| crystal | case | method | remark | G_rel of the reactant complex (RC) at 25 °C, with the infinitely separated reactants set to zero [kJ/mol] | free energy of intermediate 1 (adduct) at 25 °C with respect to the separated reactants [kJ/mol] | free energy of the hydrogen-transfer transition state TS2 with respect to the isolated reactants at 25 °C [kJ/mol] | second-intermediate free energy referenced to the free reactants (adduct, 25 °C) [kJ/mol] | Gibbs free energy of the product complex relative to the separated reactants at 25 °C [kJ/mol] |
|---|---|---|---|---|---|---|---|---|
| aqueous cleavage of the B-O bond of BF₂-OSi(OH)₃ (a cluster model of borosilicate glass) by HF₂⁻ with NH₄⁺ | extra explicit H2O: 3, etchant: 1 mol/L, preassociated, mechanism: associative | ωB97M-V/SMD//B3LYP-D4 | this method missed its lab check | 9.4 | -61.7 | -1.8 | -26.8 | -77.3 |